First-principles data

formula & space group & functional & remark & result \\
\hline
ordered In$_{0.125}$Ga$_{0.375}$Al$_{0.5}$P & R3m & MACE-MPA-0 (machine-learned potential) & - & incompressibility 86 GPa \\
ScNbRuFe & F$\bar{4}$3m & DFT (PBEsol) & - & incompressibility 200 GPa \\
ordered Mg$_{0.5}$Zn$_{0.5}$S$_{0.5}$Se$_{0.5}$ & P6$_{3}$mc & r2SCAN meta-GGA & - & enthalpy of formation -1.25 eV per atom \\
GaAlBP$_{3}$ & Imm2 & DFT (PBEsol) & - & computed band-gap energy 0.63 eV \\
L12 Pt$_{3}$Ag & - & DFT (PBEsol) & - & Fermi-surface average of v$_{F}$ 4.323 10⁵ m/s \\
ScIrCu6 & Fm-3m & WC & - & electronic density of states near the Fermi level (within about 0.2 eV) 0.485 states/eV per atom \\
MgScZr2 & P4mm & DFT (PBEsol) & without LO-TO splitting & highest-frequency Γ mode without LO–TO splitting 234 1/cm \\
Hf$_{2}$TiAlC$_{4}$ & Pmmm & vdW-DF2 & - & electronic density of states near the Fermi level (within about 0.2 eV) 0.362 states/eV per atom \\